Simulation summary

monoclinic HfO2 in P21/c, interstitial B, charge 0, spin 1/2, about C1 symmetry, nucleus: Hf with 7 O at 2.04 to 2.23 Å, 2.97 Å from the atom with the most spin by PBEsol on HSE06 geometries (remark: hardly checked against measurements for such a metal; this charge is never the stable one; the orbital term is left out, and may be large; the isotropic part lacks core polarization) -> isotropic ¹⁷⁷Hf hyperfine coupling a 28.2 MHz, axial ¹⁷⁷Hf hyperfine coupling b (A∥ = a + 2b) 1.47 MHz